Relaxed structures from a DFT study of interstitial O near the interface of amorphous HfO2 on amorphous InGaZn4O7

They can include metastable forms and reference structures, such as a clean host or a free molecule. Learned potentials proposed many of the starting structures, and made any amorphous part.

A periodic cell (Ga11Hf40In11O158Zn44), relaxed in r2SCAN:
264
Lattice="11 0 0 0 11 0 0 0 26.5684" pbc="T T T"
O 4.401 8.611 0.159
O 10.949 7.113 0.576
O 2.956 6.481 0.68
In 1.499 2.514 0.853
O 6.769 8.961 0.942
O 9.729 9.49 0.893
Zn 7.34 7.099 1.128
Zn 0.172 10.782 1.061
O 6.182 5.527 1.291
Zn 5.898 1.805 1.46
O 1.338 4.475 1.491
Zn 2.884 8.367 1.504
O 1.879 9.962 1.486
O 5.191 10.987 1.517
In 7.996 10.5 1.602
O 10.874 1.577 2.018
Zn 4.446 5.995 1.994
Zn 3.344 0.059 2.151
Zn 10.156 7.927 2.211
O 7.812 1.449 2.276
O 2.644 1.856 2.481
O 5.392 3.259 2.587
Zn 5.557 9.13 2.551
O 8.905 4.124 2.683
Zn 6.933 4.367 2.7
Ga 9.309 2.36 2.774
O 8.419 7.245 2.783
O 4.258 7.783 2.893
Zn 1.474 5.171 3.243
O 3.46 5.411 3.623
O 0.119 6.506 3.645
O 7.066 9.967 3.594
Zn 0.993 1.837 3.716
In 3.74 3.214 3.764
O 10.271 9.175 3.913
O 4.009 10.563 3.991
In 9.036 5.721 4.134
Zn 5.797 0.243 4.389
O 1.721 3.521 4.45
O 9.965 1.871 4.513
O 7.085 4.879 4.626
Ga 3.622 7.026 4.639
O 2.203 8.352 4.569
Zn 8.23 8.753 4.556
Zn 10.169 10.938 4.743
Ga 0.415 7.951 4.763
O 5.039 2.055 5.033
O 1.28 0.295 5.085
Ga 2.757 10.032 5.163
Zn 6.383 3.354 5.488
O 8.273 7.197 5.682
O 5.067 7.379 5.721
Zn 1.051 4.7 5.931
O 10.05 4.964 5.86
Zn 9.571 3.07 6.112
Zn 6.528 6.132 6.112
O 8.896 10.341 6.09
O 2.407 6.097 6.253
O 6.023 10.842 6.375
Ga 1.177 1.368 6.635
O 0.09 7.907 6.56
O 7.78 2.406 6.715
Zn 4.686 1.299 6.774
Zn 5.381 8.982 6.757
Ga 7.711 0.488 6.923
O 0.473 3.021 6.928
O 5.328 4.484 6.876
O 3.335 9.496 6.867
In 9.462 6.573 7.342
O 2.851 1.125 7.358
Zn 10.268 9.559 7.388
Zn 3.702 5.292 7.518
Zn 2.005 7.671 7.53
O 0.013 0.375 7.665
O 7.603 5.52 7.953
In 6.549 3.651 8.43
O 6.362 8.352 8.364
Ga 2.676 10.476 8.439
O 5.209 2.009 8.513
O 7.696 0.273 8.732
Zn 0.633 3.881 8.742
O 10.664 5.555 8.743
O 9.417 8.384 8.747
O 1.388 9.155 8.695
O 2.595 4.173 8.897
O 3.473 6.925 8.853
Zn 3.296 2.38 9.234
Ga 0.217 0.921 9.431
Zn 4.648 8.363 9.464
Zn 5.748 0.54 9.63
In 6.726 6.452 9.599
O 4.187 10.249 9.579
O 2.033 0.795 9.78
O 10.682 2.595 9.84
In 7.751 9.353 9.801
O 5.308 4.906 10.032
In 10.998 8.939 10.297
Zn 8.272 1.348 10.391
O 7.333 3.115 10.398
O 10.071 10.862 10.352
In 3.241 5.559 10.481
Ga 10.307 5.924 10.491
O 8.434 6.119 10.853
O 6.041 7.957 10.871
O 0.605 7.097 11.033
O 4.034 2.095 11.051
O 6.911 10.963 11.081
Zn 5.525 3.356 11.373
O 8.959 8.87 11.524
In 3.329 10.965 11.512
Zn 8.407 4.263 11.599
O 10.403 4.535 11.727
O 1.509 9.806 11.705
Zn 10.777 2.606 11.808
O 2.286 4.539 12.074
O 9.061 1.588 12.224
O 3.654 6.907 12.163
Zn 9.454 10.626 12.272
Zn 2.014 8.029 12.355
Zn 2.692 2.607 12.479
Zn 8.249 7.376 12.492
Ga 5.146 7.935 12.581
O 4.757 9.732 12.551
Zn 6.392 10.774 12.944
O 0.953 1.778 13.063
Zn 0.624 5.291 13.086
O 5.112 4.029 13.176
O 3.721 0.932 13.426
O 6.54 7.052 13.444
O 8.135 4.091 13.526
Zn 3.446 5.089 13.62
Zn 1.083 10.771 13.597
O 6.46 1.631 13.706
Ga 8.193 2.241 13.76
O 9.463 6.636 13.827
O 1.24 6.973 13.842
Zn 6.449 5.098 14
O 10.207 9.967 13.957
O 2.376 9.343 14.102
Zn 10.647 8.081 14.277
O 7.163 9.668 14.39
O 2.9 3.167 14.456
O 10.947 4.138 14.632
Zn 4.088 10.267 14.559
Hf 4.756 2.263 14.681
O 4.606 8.241 14.828
O 9.235 1.422 15.007
Hf 1.077 2.504 15.176
Hf 9.302 5.207 15.219
Hf 2.551 7.816 15.324
O 1.455 0.474 15.44
O 3.145 5.859 15.379
Hf 6.548 7.865 15.547
Hf 8.762 10.355 15.46
O 7.275 5.897 15.627
O 4.77 0.697 16.003
O 5.158 3.83 16.024
O 0.595 8.322 16.1
O 8.595 8.359 16.094
O 8.218 3.735 16.179
O 7.567 0.572 16.621
O 10.895 2.01 16.786
O 2.036 3.41 16.867
O 9.832 6.013 16.974
O 5.353 6.589 17.025
O 2.882 8.995 17.028
Hf 8.895 2.132 17.094
Hf 3.476 4.828 17.076
O 5.961 9.122 17.086
O 10.032 10.3 17.129
Hf 1.219 10.373 17.088
Hf 6.641 4.719 17.352
Hf 10.162 7.92 17.471
Hf 5.853 0.098 17.655
Hf 4.423 8.016 18.122
O 1.774 0.773 18.309
O 7.339 2.903 18.342
O 2.955 6.409 18.315
O 10.179 3.661 18.4
Hf 0.919 2.568 18.495
O 4.92 4.354 18.493
O 7.616 5.892 18.775
O 0.401 9.203 18.788
O 8.719 8.449 18.866
O 4.583 9.978 18.933
O 9.808 1.239 19.005
O 7.381 0.122 19.108
O 5.137 1.59 19.207
O 0.133 6.635 19.172
O 2.29 3.986 19.315
Hf 9.489 5.223 19.318
Hf 9.211 10.315 19.512
O 5.495 7.469 19.81
Hf 4.179 3.384 20.081
Hf 1.733 5.785 20.145
Hf 7.138 2.057 20.215
O 9.178 1.348 20.337
Hf 7.533 7.622 20.26
Hf 4.365 0.075 20.554
O 0.625 2.237 20.563
O 8.506 3.804 20.579
Hf 1.137 9.022 20.6
O 2.379 10.544 20.696
O 2.64 7.634 20.755
O 10.838 4.801 20.919
O 5.89 3.435 21.103
O 8.864 6.478 21.071
O 10.706 10.413 21.066
O 3.391 1.829 21.17
O 3.616 5.132 21.238
O 8.267 9.504 21.203
O 6.162 0.579 21.438
Hf 9.994 2.933 21.625
Hf 4.648 7.329 21.675
O 4.676 9.475 21.84
Hf 1.587 1.044 21.85
O 10.966 7.945 22.052
O 6.638 7.99 22.169
O 1.42 5.905 22.378
O 7.948 2.418 22.591
O 5.802 5.845 22.629
Hf 10.129 5.996 22.603
Hf 6.517 10.047 22.694
O 10.818 1.292 22.941
O 1.755 3.189 22.93
Hf 6.615 4.029 22.933
Hf 9.913 9.773 22.883
O 1.488 9.675 22.983
Hf 2.961 4.65 23.163
O 10.323 4.004 23.324
O 3.617 7.3 23.408
O 8.253 5.432 23.531
Hf 1.577 7.666 23.472
O 8.292 10.805 23.51
O 4.655 3.473 23.618
O 8.911 8.118 23.711
O 2.415 0.954 23.769
Hf 7.072 7.065 24.08
O 5.74 0.582 24.219
Hf 0.506 2.5 24.535
O 0 6.731 24.537
O 6.081 8.892 24.516
Hf 7.794 1.426 24.638
O 10.723 9.701 24.789
Hf 4.085 1.875 24.851
O 7.175 3.48 24.926
O 2.471 5.665 24.872
Zn 9.118 4.109 24.988
Hf 1.834 10.432 24.984
O 9.544 2.074 25.165
O 5.597 6.096 25.251
O 2.166 8.425 25.276
Hf 3.918 7.155 25.514
O 2.402 2.918 25.561
Hf 9.849 8.089 25.691
O 3.668 0.013 25.758
O 10.972 4.101 25.825
O 8.167 7.04 25.91
O 0.836 0.883 26.048
Hf 5.566 10.171 26.088
Zn 5.911 4.372 26.24
O 7.329 0.324 26.285
O 5.11 2.586 26.39
Hf 1.106 5.648 26.438

A periodic cell (Ga11Hf40In11O158Zn44), relaxed in r2SCAN:
264
Lattice="11 0 0 0 11 0 0 0 26.5684" pbc="T T T"
O 4.372 8.674 0.237
O 10.97 7.102 0.559
O 2.969 6.512 0.703
In 1.375 2.495 0.923
O 6.798 8.957 0.879
O 9.713 9.468 0.856
Zn 7.347 7.09 1.102
Zn 0.168 10.735 1.061
O 6.177 5.539 1.311
Zn 5.903 1.797 1.42
O 1.308 4.48 1.522
Zn 2.837 8.353 1.524
O 5.161 10.987 1.53
O 1.843 9.945 1.601
In 7.997 10.499 1.579
Zn 4.427 5.994 1.978
O 10.815 1.522 2.062
Zn 3.324 0.059 2.179
Zn 10.178 7.902 2.172
O 7.772 1.414 2.352
Zn 5.538 9.116 2.445
O 2.589 1.836 2.528
O 5.369 3.247 2.557
O 8.889 4.099 2.68
Zn 6.911 4.355 2.688
Ga 9.271 2.334 2.807
O 8.431 7.232 2.773
O 4.27 7.78 2.912
Zn 1.48 5.172 3.263
O 3.459 5.403 3.638
O 7.045 9.922 3.558
In 3.724 3.195 3.742
O 0.108 6.492 3.666
Zn 0.969 1.823 3.758
O 10.254 9.155 3.901
O 3.99 10.573 4.03
In 9.048 5.686 4.115
Zn 5.799 0.211 4.354
Zn 8.201 8.647 4.412
O 9.949 1.862 4.541
O 1.713 3.51 4.479
O 7.089 4.87 4.616
Ga 3.642 7.039 4.605
O 2.193 8.329 4.577
Zn 10.136 10.917 4.708
Ga 0.401 7.946 4.768
O 5.042 2.041 5.014
O 1.252 0.266 5.11
Ga 2.731 10.012 5.168
Zn 6.364 3.349 5.455
O 8.279 7.183 5.66
O 5.042 7.351 5.756
Zn 1.041 4.671 5.944
O 10.045 4.943 5.867
Zn 9.557 3.056 6.12
Zn 6.537 6.127 6.093
O 8.899 10.39 6.104
O 2.361 6.078 6.29
O 6.014 10.83 6.372
O 0.087 7.933 6.575
Ga 1.175 1.331 6.652
Zn 4.673 1.285 6.744
O 7.763 2.413 6.734
Zn 5.371 8.978 6.735
Ga 7.689 0.495 6.923
O 0.444 2.97 6.949
O 5.349 4.479 6.862
O 3.292 9.471 6.883
In 9.47 6.56 7.314
O 2.856 1.117 7.389
Zn 10.188 9.558 7.356
Zn 3.721 5.295 7.458
Zn 1.997 7.651 7.545
O 0.116 0.272 7.731
O 7.629 5.516 7.951
O 6.358 8.334 8.34
In 6.587 3.637 8.393
O 5.239 1.997 8.487
Ga 2.671 10.441 8.457
O 7.723 0.259 8.738
Zn 0.654 3.866 8.73
O 10.676 5.539 8.726
O 9.4 8.375 8.74
O 3.508 6.884 8.843
O 2.615 4.129 8.864
O 1.484 9.059 8.856
Zn 3.331 2.344 9.183
Zn 4.643 8.345 9.439
Ga 0.259 0.908 9.462
Zn 5.783 0.52 9.584
In 6.736 6.444 9.586
O 4.226 10.245 9.56
O 2.067 0.763 9.825
In 7.706 9.325 9.79
O 10.722 2.582 9.858
O 5.353 4.875 9.994
In 10.929 8.912 10.286
Zn 8.284 1.357 10.405
O 7.381 3.115 10.38
In 3.301 5.477 10.423
O 10.125 10.857 10.4
Ga 10.271 5.882 10.457
O 6.066 7.977 10.848
O 8.424 6.106 10.868
O 4.064 2.112 11.031
O 0.529 7.085 11.06
O 6.929 10.978 11.084
Zn 5.59 3.347 11.335
O 8.929 8.841 11.491
In 3.382 10.997 11.49
Zn 8.399 4.262 11.642
O 10.407 4.54 11.739
Zn 10.777 2.62 11.819
O 1.639 9.79 11.877
O 2.261 4.593 12.05
O 3.73 6.871 12.071
Zn 2.097 7.94 12.076
Zn 9.352 10.616 12.227
O 9.081 1.606 12.269
Zn 2.744 2.67 12.401
Zn 8.272 7.362 12.541
O 4.731 9.743 12.53
Ga 5.17 7.955 12.558
Zn 6.381 10.769 12.934
Zn 0.534 5.536 13.047
O 0.998 1.778 13.077
O 5.145 4.026 13.109
O 3.712 0.936 13.442
O 6.514 7.017 13.437
Zn 3.501 5.16 13.543
Zn 1.05 10.795 13.53
O 8.161 4.109 13.559
O 6.53 1.613 13.734
O 1.386 7.232 13.715
Ga 8.255 2.276 13.838
O 10.224 9.995 13.834
O 9.557 6.662 13.851
Zn 6.452 5.057 14.041
Zn 10.715 8.144 14.33
O 7.191 9.578 14.262
O 2.974 3.224 14.353
Hf 4.819 2.26 14.647
O 10.959 4.338 14.63
Zn 4.062 10.323 14.627
O 4.492 8.331 14.707
Hf 1.139 2.785 14.982
O 2.082 9.962 14.983
O 9.296 1.493 15.124
O 3.143 5.877 15.327
Hf 9.281 5.295 15.364
Hf 2.551 7.806 15.37
Hf 8.77 10.32 15.362
Hf 6.52 7.864 15.521
O 7.28 5.915 15.634
O 5.189 3.835 15.918
O 4.79 0.735 16.01
O 0.639 7.848 16.116
O 8.489 8.342 16.104
O 0.797 1.289 16.189
O 8.239 3.749 16.195
O 7.579 0.425 16.558
O 10.321 9.987 16.56
O 1.944 3.545 16.735
Hf 3.51 4.804 17.039
O 5.297 6.523 16.986
O 5.882 9.079 17.002
Hf 1.342 10.377 16.987
Hf 8.808 2.051 17.181
O 9.812 6.033 17.151
O 2.889 8.802 17.165
Hf 6.631 4.649 17.368
Hf 10.148 8.038 17.468
Hf 5.866 0.061 17.666
O 10.271 3.501 17.994
O 2.139 0.688 18.227
Hf 1.013 2.324 18.206
Hf 4.446 7.915 18.194
O 10.165 0.998 18.33
O 7.271 2.785 18.267
O 2.983 6.243 18.322
O 4.893 4.192 18.444
O 0.369 9.415 18.629
O 7.657 5.734 18.713
O 8.781 8.65 18.915
O 4.726 9.866 18.935
O 7.47 0.21 19.025
O 5.12 1.465 19.201
O 2.262 3.736 19.22
Hf 9.531 5.06 19.167
O 0.342 6.905 19.315
Hf 9.358 10.589 19.576
O 5.657 7.438 19.82
Hf 4.14 3.186 20.069
Hf 1.836 5.618 20.102
O 0.506 1.89 20.329
Hf 7.174 1.938 20.279
O 8.656 3.571 20.332
Hf 7.669 7.731 20.331
Hf 1.066 8.702 20.367
O 2.398 10.241 20.542
Hf 4.34 10.941 20.536
O 2.794 7.557 20.568
O 10.899 4.753 20.706
O 8.929 1.055 20.88
O 8.964 6.399 20.895
O 10.879 10.299 21.049
O 5.887 3.379 21.082
O 3.571 4.963 21.127
O 3.351 1.6 21.182
O 8.351 9.489 21.307
O 6.151 0.488 21.435
O 1.088 2.676 21.47
Hf 9.933 2.673 21.633
Hf 4.676 7.418 21.643
Hf 1.552 0.613 21.831
O 4.68 9.446 21.912
O 10.927 7.984 22.097
O 6.682 7.974 22.194
O 1.434 5.976 22.288
Hf 10.243 5.873 22.42
O 5.625 5.85 22.642
O 7.903 2.544 22.665
Hf 6.535 10.059 22.779
Hf 6.583 4.08 22.922
Hf 9.843 9.904 22.858
O 10.785 1.028 22.973
O 1.709 9.723 23.004
O 10.326 3.936 23.218
Hf 3.195 4.897 23.181
O 8.242 5.519 23.346
O 3.536 7.251 23.341
O 1.935 3.532 23.41
Hf 1.496 7.715 23.502
O 8.241 10.907 23.582
O 4.717 3.5 23.664
O 2.278 1.065 23.778
O 8.751 8.326 23.858
Hf 7.088 7.062 24.116
O 5.72 0.549 24.23
Hf 0.591 2.469 24.503
O 10.938 6.688 24.489
O 5.921 8.833 24.546
Hf 7.739 1.534 24.69
O 10.82 9.584 24.696
Hf 4.004 1.952 24.855
O 7.236 3.634 24.945
Zn 9.184 4.135 24.913
O 2.505 5.755 24.934
Hf 1.833 10.45 24.989
O 9.539 2.091 25.101
O 5.563 6.116 25.266
O 2.181 8.452 25.294
Hf 3.928 7.254 25.509
Hf 9.832 8.065 25.646
O 3.649 0.047 25.731
O 2.432 2.824 25.781
O 0.022 4.064 25.797
O 8.194 6.909 25.909
O 0.777 0.838 26.065
Hf 5.536 10.214 26.07
Zn 5.929 4.405 26.239
O 7.277 0.4 26.337
O 5.203 2.573 26.322
Hf 1.126 5.628 26.438

A periodic cell (Ga11Hf40In11O158Zn44), relaxed in r2SCAN:
264
Lattice="11 0 0 0 11 0 0 0 26.5684" pbc="T T T"
O 4.403 8.609 0.155
O 10.95 7.111 0.578
O 2.956 6.479 0.68
In 1.504 2.512 0.854
O 6.77 8.959 0.942
O 9.729 9.488 0.898
Zn 7.34 7.098 1.129
Zn 0.17 10.782 1.062
O 6.182 5.525 1.293
Zn 5.897 1.803 1.464
O 1.339 4.473 1.49
Zn 2.885 8.367 1.502
O 1.881 9.962 1.475
O 5.195 10.984 1.517
In 7.995 10.498 1.603
O 10.876 1.576 2.018
Zn 4.446 5.993 1.995
Zn 3.345 0.057 2.148
Zn 10.157 7.925 2.213
O 7.812 1.448 2.276
O 2.645 1.853 2.482
Zn 5.558 9.128 2.55
O 5.394 3.258 2.591
O 8.907 4.123 2.684
Zn 6.934 4.366 2.702
Ga 9.31 2.359 2.774
O 8.419 7.243 2.785
O 4.257 7.782 2.892
Zn 1.475 5.17 3.242
O 3.46 5.41 3.624
O 0.12 6.505 3.646
O 7.065 9.965 3.595
Zn 0.993 1.836 3.717
In 3.741 3.213 3.766
O 10.272 9.173 3.915
O 4.008 10.562 3.99
In 9.037 5.72 4.135
Zn 5.795 0.24 4.391
O 1.721 3.52 4.45
O 9.966 1.87 4.513
O 7.086 4.877 4.628
Ga 3.623 7.025 4.639
O 2.203 8.35 4.569
Zn 8.229 8.75 4.556
Zn 10.169 10.937 4.743
Ga 0.415 7.949 4.765
O 5.04 2.052 5.035
O 1.28 0.294 5.086
Ga 2.757 10.031 5.163
Zn 6.383 3.352 5.489
O 8.274 7.195 5.683
O 5.068 7.378 5.72
Zn 1.052 4.699 5.932
O 10.051 4.963 5.861
Zn 9.571 3.069 6.113
Zn 6.528 6.13 6.113
O 8.896 10.34 6.091
O 2.408 6.096 6.254
O 6.023 10.84 6.376
Ga 1.178 1.366 6.636
O 0.09 7.906 6.561
O 7.781 2.404 6.717
Zn 4.687 1.297 6.776
Zn 5.381 8.98 6.759
Ga 7.711 0.486 6.924
O 0.474 3.02 6.928
O 5.33 4.482 6.877
O 3.337 9.496 6.867
In 9.462 6.571 7.344
O 2.852 1.124 7.359
Zn 10.267 9.558 7.388
Zn 3.704 5.291 7.518
Zn 2.005 7.669 7.532
O 0.014 0.373 7.666
O 7.604 5.519 7.955
In 6.551 3.65 8.431
O 6.362 8.35 8.366
Ga 2.678 10.475 8.44
O 5.21 2.008 8.514
O 7.696 0.271 8.733
Zn 0.635 3.88 8.742
O 10.665 5.553 8.743
O 9.417 8.384 8.748
O 1.391 9.153 8.696
O 2.597 4.172 8.898
O 3.475 6.924 8.854
Zn 3.297 2.379 9.234
Ga 0.218 0.92 9.432
Zn 4.649 8.361 9.469
Zn 5.749 0.539 9.632
In 6.727 6.451 9.601
O 4.189 10.248 9.581
O 2.034 0.794 9.78
O 10.684 2.594 9.841
In 7.751 9.351 9.803
O 5.31 4.904 10.033
In 10.997 8.938 10.297
Zn 8.275 1.346 10.392
O 7.336 3.112 10.398
O 10.072 10.863 10.354
In 3.243 5.558 10.481
Ga 10.309 5.923 10.492
O 8.436 6.117 10.854
O 6.043 7.956 10.874
O 0.608 7.096 11.031
O 4.036 2.094 11.051
O 6.914 10.962 11.083
Zn 5.527 3.354 11.373
O 8.962 8.869 11.525
In 3.329 10.964 11.513
Zn 8.41 4.26 11.599
O 10.405 4.533 11.727
O 1.508 9.805 11.703
Zn 10.779 2.604 11.809
O 2.288 4.537 12.074
O 9.063 1.587 12.226
O 3.656 6.906 12.163
Zn 9.456 10.625 12.274
Zn 2.014 8.027 12.351
Zn 2.693 2.606 12.479
Zn 8.252 7.374 12.492
Ga 5.147 7.935 12.588
O 4.761 9.734 12.55
Zn 6.396 10.774 12.947
O 0.955 1.776 13.064
Zn 0.625 5.288 13.087
O 5.114 4.027 13.177
O 3.723 0.933 13.426
O 6.545 7.052 13.444
O 8.137 4.089 13.526
Zn 3.448 5.088 13.62
Zn 1.085 10.768 13.597
O 6.463 1.631 13.708
Ga 8.196 2.24 13.763
O 9.465 6.634 13.827
O 1.243 6.971 13.839
Zn 6.452 5.099 13.997
O 10.209 9.966 13.96
O 2.381 9.342 14.095
Zn 10.65 8.078 14.277
O 7.169 9.668 14.394
O 2.9 3.166 14.457
O 10.948 4.134 14.633
Zn 4.09 10.268 14.557
Hf 4.758 2.263 14.68
O 4.612 8.239 14.819
O 9.236 1.42 15.011
Hf 1.079 2.501 15.176
Hf 9.303 5.206 15.219
Hf 2.555 7.815 15.319
O 1.459 0.471 15.439
O 3.146 5.858 15.379
Hf 6.553 7.864 15.548
Hf 8.767 10.35 15.467
O 7.277 5.896 15.627
O 4.772 0.697 16.002
O 5.157 3.83 16.026
O 0.601 8.32 16.096
O 8.599 8.357 16.099
O 8.217 3.733 16.178
O 7.573 0.567 16.63
O 10.899 2.001 16.788
O 2.037 3.41 16.868
O 9.834 6.01 16.973
O 5.354 6.59 17.023
O 2.891 8.996 17.018
Hf 8.898 2.134 17.096
Hf 3.474 4.83 17.078
O 5.963 9.122 17.086
O 10.037 10.291 17.143
Hf 1.227 10.371 17.091
Hf 6.641 4.717 17.35
Hf 10.175 7.916 17.476
Hf 5.85 0.098 17.654
Hf 4.424 8.016 18.121
O 1.781 0.772 18.311
O 7.339 2.902 18.342
O 2.955 6.412 18.317
O 10.178 3.656 18.396
Hf 0.921 2.565 18.495
O 4.92 4.357 18.493
O 7.615 5.89 18.774
O 0.439 9.184 18.778
O 8.733 8.44 18.874
O 4.579 9.979 18.932
O 9.803 1.234 19.007
O 7.371 0.121 19.113
O 5.136 1.592 19.207
O 0.131 6.625 19.168
O 2.289 3.987 19.317
Hf 9.488 5.219 19.316
Hf 9.195 10.313 19.512
O 5.493 7.466 19.81
Hf 4.18 3.386 20.08
Hf 1.729 5.783 20.149
Hf 7.136 2.058 20.216
O 9.174 1.345 20.34
Hf 7.531 7.615 20.259
Hf 4.366 0.075 20.556
O 0.624 2.235 20.562
O 8.506 3.8 20.577
Hf 1.138 9.026 20.603
O 2.378 10.549 20.709
O 2.635 7.631 20.768
O 10.836 4.799 20.919
O 5.891 3.437 21.104
O 8.861 6.471 21.072
O 10.689 10.398 21.058
O 3.396 1.833 21.172
O 3.615 5.131 21.241
O 8.245 9.502 21.2
O 6.159 0.581 21.443
Hf 9.992 2.93 21.625
Hf 4.647 7.321 21.676
O 4.681 9.471 21.834
Hf 1.595 1.056 21.857
O 10.966 7.936 22.049
O 6.637 7.977 22.17
O 1.419 5.895 22.382
O 7.948 2.418 22.591
O 5.796 5.839 22.636
Hf 10.126 5.993 22.605
Hf 6.525 10.038 22.684
O 10.821 1.289 22.941
O 1.754 3.179 22.929
Hf 6.612 4.024 22.938
Hf 9.92 9.767 22.888
O 1.467 9.673 22.988
Hf 2.959 4.641 23.165
O 10.323 4.001 23.324
O 3.618 7.302 23.41
O 8.251 5.428 23.534
Hf 1.578 7.66 23.469
O 8.296 10.803 23.506
O 4.653 3.468 23.62
O 8.914 8.114 23.71
O 2.425 0.944 23.771
Hf 7.071 7.061 24.083
O 5.741 0.584 24.224
Hf 0.501 2.498 24.54
O 0.001 6.73 24.538
O 6.089 8.893 24.512
Hf 7.793 1.42 24.636
O 10.717 9.704 24.799
Hf 4.087 1.869 24.854
O 7.172 3.475 24.929
O 2.471 5.661 24.871
Zn 9.114 4.107 24.99
Hf 1.833 10.429 24.988
O 9.542 2.073 25.166
O 5.598 6.096 25.255
O 2.163 8.422 25.274
Hf 3.916 7.152 25.514
O 2.399 2.917 25.558
Hf 9.85 8.087 25.694
O 3.668 0.01 25.763
O 10.968 4.101 25.826
O 8.168 7.038 25.911
O 0.835 0.883 26.048
Hf 5.569 10.168 26.086
Zn 5.91 4.369 26.243
O 7.333 0.319 26.284
O 5.104 2.586 26.397
Hf 1.106 5.646 26.438
